DFT results

We ran OFR2 on AgCu2BiSe4 (Fmm2) and found that its calculated band gap is 0.00 eV.
When a neutral Al-on-As antisite in GaAl3As2Sb2 (P-4m2) (32-atom cell, from the pure elements) is calculated with PBEsol, the defect formation energy is 3.11 eV.
We ran HSE06 on the ordered In0.75Ga0.25P (100) surface (I-42m) (5.8 Å film) and found that its electron affinity is 4.02 eV.
When a substitutional W impurity at the Cr site in CrGaAl2 (I4/mmm) (1 in 8) is calculated with MACE-MPA-0 (machine-learned potential), the substitution energy is 0.07 eV.
When In8TeS2Se5 (Pm) is calculated with rVV10, the cell volume per atom is 30.6 Å³/atom.
When a substitutional Ni impurity at the Ru site in Ru2CoAl3 (P-3m1) (1 in 12) is calculated with r2SCAN+rVV10, the substitution energy is -0.31 eV.
When the Zr2CrZn (110) surface (P4/mmm) (4.6 Å film) is calculated with r2SCAN+rVV10 (remark: doubtful: the reference from which the result counts may be unsound), the surface formation energy is 1.68 J/m^2.
When the neutral H interstitial in Cu2Si (P-62m) (27-atom cell) is calculated with r2SCAN, the largest displacement magnitude among host-lattice atoms is 0.186 Å.
We ran BEEF-vdW on a substitutional Ir impurity at the Mo site (site 1 of 2) in β′-molybdic anhydride (1 in 8) (remark: doubtful: it includes the strain energy of another functional's geometry) and found that its substitution energy is 7.00 eV.
When TaPt2Se5Te (Cm) is calculated with PBEsol, the DOS near E_F (about ±0.4 eV) is 0.333 states/eV per atom.
When BaSrYTaO6 (I-4) is calculated with HSE06, the calculated band gap is 5.29 eV.
We ran LDA on a neutral Al-site vacancy (site 3 of 4) in Ga2Al4As3Sb3 (Pm) (24-atom cell, from the pure elements) (remark: doubtful: it includes the strain energy of another functional's geometry) and found that its defect formation energy is 2.14 eV.